DFT results

## diamond(111) with 1 ML of H (one on each surface C atom), band of the C-H stretch of CH3 bonded to N (3 modes per cell) at the reacting site after the step C-H* + Hf(NMe2)4 → C-Hf(NMe2)3* + HNMe2, 0.9 nm² supercell
DFT-PBEsol results
remark: the product may have lower forms
mean length of the stretching bonds: 1.102 Å

## NH₂/NH-terminated β-Si₃N₄(0001) (6.0 NH₂ nm⁻², 6.0 NH nm⁻²), band of the antisymmetric Si-N stretch of NH2 bonded to two Si (one mode per cell) at the reacting site before the step N-MoF5* + N2H4 → N-MoF4(NHNH2)* + HF (earlier: MoF6 binds at N-H and loses F as HF; one surface proton had also moved), 1.5 nm² supercell
DFT-PBEsol results
mean length of the stretching bonds: 1.821 Å

## low-cristobalite SiO₂(101) (single-silanol coverage: 4.9 nm⁻²), band of the O-H stretch of OH bonded to Si (one mode per cell) at the reacting site before the step O-Ru(C5H5)(CO)2* + H2O → O-Ru(OH)(CO)2* + CpH (earlier: RuCpEt(CO)2 binds at O-H and loses Et as C2H6), 1.6 nm² supercell
DFT-PBEsol results
mean length of the stretching bonds: 0.977 Å

## hydroxylated (1̄11) surface of monoclinic HfO₂ with 2.3 terminal OH/nm² and 2.3 bridging OH/nm², band of the Al-O stretch of O bonded to Al and two Hf (mixed with the skeletal bend at Hf bonded to six O; one mode per cell) at the reacting site after the step O-H* + AlEt3 → O-AlEt2* + C2H6, 1.3 nm² supercell
DFT-PBEsol results
remark: the product may have lower forms
mean length of the stretching bonds: 1.791 Å

## amorphous InGaZnO₄ slab bearing 6.9 OH per square nanometer of surface, band of the Ga-O stretch of OH bonded to Ga (one mode per cell) at the reacting site before the step O-SiH2(NHtBu)* + H2O → O-SiH2(OH)* + tBuNH2 (earlier: SiH2(NHtBu)2 binds at O-H and loses NHtBu as tBuNH2), 1.2 nm² supercell
rev-vdW-DF2 results
remark: one small patch, and a learned potential made the glass
mean length of the stretching bonds: 1.838 Å

## Mo(110) with no preadsorbed species, band of the C-H stretch of CH3 bonded to N (the lower in wavenumber of 2 such; 2 modes per cell) at the reacting site before the step NMe2* → NMe* + CH3* (earlier: NMe2 is adsorbed alone), 1.1 nm² supercell
DFT-PBEsol results
mean length of the stretching bonds: 1.121 Å

## surface-hydroxylated α-Al₂O₃(0001) with bridge-bonded OH at an areal density of 15.3 nm⁻², band of the antisymmetric Si-C stretch of CH3 bonded to Si (mixed with the Al-O stretch of OH bonded to two Al; 2 modes per cell) at the reacting site before the step O-SiMe3* + Al2Me6 → O-Al2Me5* + SiMe4 (earlier: SiMe3(NMe2) binds at O-H and loses NMe2 as HNMe2), 1.4 nm² supercell
rev-vdW-DF2 results
mean length of the stretching bonds: 1.893 Å

## saturated AlN(101̄0) with one Al–OH bond per topmost Al and one N–H bond per topmost N, band of the Al-O stretch of OH bonded to Al and Hf (one mode per cell) at the reacting site after the step O-H* + Hf(NMe2)4 → O-Hf(NMe2)3* + HNMe2, 0.9 nm² supercell
DFT-PBEsol results
remark: the product may have lower forms
mean length of the stretching bonds: 1.768 Å

## otherwise H-terminated Ge(001)-2×1, band of the antisymmetric Ge-H stretch of GeH3 bonded to Ge (4 modes per cell) at the reacting site after the step Ge2H6(g) → GeH3* + GeH3* (at the two atoms of one dimer (bare Ge and bare Ge)), 2.6 nm² supercell
rev-vdW-DF2 results
remark: the product may have lower forms
mean length of the stretching bonds: 1.542 Å

## 2×1-reconstructed (100) face of silicon with one hydrogen atom chemisorbed on every dimer atom, band of the C-C stretch of CH bonded to two C (mixed with the bend of CH bonded to two C; the highest in wavenumber of 4 such; 2 modes per cell) at the reacting site after the step Si-H* + SiPh(OMe)3 → Si-SiPh(OMe)2* + MeOH, 1.2 nm² supercell
rev-vdW-DF2 results
remark: the product may have lower forms
mean length of the stretching bonds: 1.399 Å

## W(110) with a (2×1) half-layer of O in threefold hollows, band of the W-O stretch of O bonded to Hf and three W (mixed with the Hf-O stretch of O bonded to Hf and three W; Hf-O stretch of O bonded to Hf and two W; the highest in wavenumber of 3 such; one mode per cell) at the reacting site after the step HfCl4 → HfCl3* + Cl*, 1.1 nm² supercell
DFT-PBEsol results
remark: the product may have lower forms
mean length of the stretching bonds: 2.114 Å

## Si₀.₅Ge₀.₅(100)-(2×1) at 1 ML H coverage (one H on each dimer atom), band of the Ge-H stretch of GeH bonded to three Si (one mode per cell) at the reacting site before the step Si-H* + Hf(NEtMe)4 → Si-Hf(NEtMe)3* + HNEtMe, 1.2 nm² supercell
DFT-PBEsol results
remark: one random arrangement of the alloy
mean length of the stretching bonds: 1.547 Å

## Ru(0001) with no preadsorbed species, band of the symmetric C-H stretch of CH2 bonded to C and three Ru (one mode per cell) at the reacting site before the step ZnEt* → Zn* + Et* (earlier: ZnEt2 dissociates at its bond to Et), 1.0 nm² supercell
rev-vdW-DF2 results
mean length of the stretching bonds: 1.164 Å

## 4H-SiC(0001) surface with each topmost Si atom terminated by one OH group, band of the Si-O stretch of OH bonded to Mo and Si (2 modes per cell) at the reacting site after the step O-H* + MoO2Cl2 → O-MoO2Cl* + HCl, 1.0 nm² supercell
r2SCAN+rVV10 results
remark: an idealized termination; the product may have lower forms
mean length of the stretching bonds: 1.680 Å
Cartesian force constant between the bond's two atoms (along the bond): 19.2 eV/Å²

## Co(0001) with no preadsorbed species, band of the C-C stretch of CH bonded to two C (mixed with the bend of CH bonded to two C and Co; the highest in wavenumber of 4 such; 2 modes per cell) at the reacting site after the step aniline → NHPh* + H* (aniline dissociates at a bond to H), 0.8 nm² supercell
rev-vdW-DF2 results
remark: the product may have lower forms
mean length of the stretching bonds: 1.439 Å

## bare Ir(111), band of the Ir-H stretch of IrH bonded to 9 Ir (one mode per cell) at the reacting site after the step OH* → O* + H* (earlier: OH is adsorbed alone), 1.0 nm² cell
r2SCAN+rVV10 results
remark: the product may have lower forms
mean length of the stretching bonds: 1.590 Å
Cartesian force constant between the bond's two atoms (along the bond): 16.6 eV/Å²

## otherwise clean Si0.75Ge0.25(001)-2×1, band of the Si-H stretch of SiH bonded to three Si (one mode per cell) at the reacting site before the step Cl* + H* → HCl(g) (at the two atoms of one dimer (Si-Cl and Si-H)), 2.4 nm² supercell
rev-vdW-DF2 results
mean length of the stretching bonds: 1.503 Å

## bare Al(111), band of the C-H stretch of CH3 bonded to N (the lower in wavenumber of 2 such; one mode per cell) at the reacting site after the step SiMe3(NMe2) → SiMe3* + NMe2*, 1.1 nm² cell
r2SCAN+rVV10 results
remark: the product may have lower forms
mean length of the stretching bonds: 1.104 Å
Cartesian force constant between the bond's two atoms (along the bond): 26.5 eV/Å²

## clean Si₀.₂₅Ge₀.₇₅(001)-(2×1) surface, band of the Si-B stretch of BH2 bonded to Si (one mode per cell) at the reacting site after the step BH3(g) → BH2* + H* (at the two atoms of one dimer (bare Si and bare Si)), 2.5 nm² supercell
rev-vdW-DF2 results
remark: the product may have lower forms
mean length of the stretching bonds: 1.947 Å